We ran N12 on the Mn_Fe defect (site 2 of 2) in BiCaFe2O6 [No. 146] (doped with 25% manganese) and found that its D(E) averaged from about 0.4 eV below to about 0.4 eV above EF is 0.447 states/eV per atom, its electron spin polarization in an energy window around EF is -36.95 %, its total spin magnetic moment of the cell is 13.82 μB and its largest on-site spin moment is 3.268 μB.
When the V_Ba[0] defect in AuBaMg2Zn [No. 107] (25-atom supercell) is calculated with HSE06, the D(E) averaged from about 0.4 eV below to about 0.4 eV above EF is 0.549 states/eV per atom.
When Si substituting for Ge in GdNiAl4Ge2 [R-3m] (1 in 8) is calculated with HSE06, the D(E) averaged from about 0.4 eV below to about 0.4 eV above EF is 0.185 states/eV per atom, the total spin magnetic moment of the cell is 28.03 μB and the largest on-site spin moment is 7.090 μB.
When Zr2Nb3Fe [R-3m] is calculated with HISS, the D(E) averaged from about 0.4 eV below to about 0.4 eV above EF is 0.569 states/eV per atom.
We ran r2SCAN on MgNiY2 [No. 123] and found that its lattice parameter along the a axis is 3.452 angstrom and its unit cell dimension c is 7.891 angstrom.
We ran r2SCAN on Al5Zn3 [No. 166] and found that its enthalpy of formation is 0.04 eV/atom.
We ran PBEsol on the CoGaPtTi (100) surface [No. 119] (7.7 Å thick film) and found that its specific surface energy is 2.35 J/m2.
We ran EV93 on the Be_Si defect (site 2 of 3) in open-framework silicon (Si24) (doped with 4.17% beryllium) and found that its calculated HOMO-LUMO energy gap ΔEHL is 0.000 eV.
When Hf substituting for Pu in PuH3 [P63/mmc] (1 in 6) is calculated with PBEsol (remark: not the ground state), the D(E) averaged from about 0.4 eV below to about 0.4 eV above EF is 1.096 states/eV per atom, the electron spin polarization in an energy window around EF is 94.18 %, the total spin magnetic moment of the cell is 25.44 μB and the largest on-site spin moment is 4.079 μB.
When the Au_Ni defect (3-fold site) in Ge4NbNi3Ti4 [No. 6] (sublattice concentration 1/6) is calculated with SevenNet-l3i5 (machine-learned potential), the ΔE_sub is 0.90 eV.
We ran OFR2 on the V_Zr[0] defect in CuGaZr [No. 216] (48-atom supercell, elemental reference states) (remark: doubtful: it includes the strain energy of another functional's geometry) and found that its defect formation enthalpy ΔHf is 4.29 eV.
When Br2I4Mg2Mn [No. 12] is calculated with LDA (remark: doubtful: it includes the strain energy of another functional's geometry), the ΔH_mix relative to Mg2MnI6 (P-31m) and Mg2MnBr6 (P-31m) is 7.514 meV per atom.